With r2SCAN+rVV10, we obtain for Ag8 Hf1 K8 Mg8 O32 Sn7 (P1) a bulk elastic modulus of 114 GPa.
Calculations on Mn2TaSi (Fm-3m) with r2SCAN+rVV10 yield a bulk elastic modulus of 263 GPa.
Calculations on Co8 O24 Y7 (Cm) with r2SCAN meta-GGA yield a bulk elastic modulus of 182 GPa.
Calculations on Ca5Zn7Mo6O30 (P-1) with r2SCAN meta-GGA yield a bulk elastic modulus of 41 GPa.
With r2SCAN+U, we obtain for O24 Ti9 W2 (C222) a bulk elastic modulus of 151 GPa.
With r2SCAN+rVV10, we obtain for Al1 Ga2 V1 (I-4m2) a bulk elastic modulus of 136 GPa.
With r2SCAN meta-GGA, we obtain for Ti2TaCN2 (Pmmn) a bulk elastic modulus of 304 GPa.
Calculations on Se1 Ta1 Te1 (P-3m1) with DFT (PBEsol) yield a bulk elastic modulus of 34 GPa.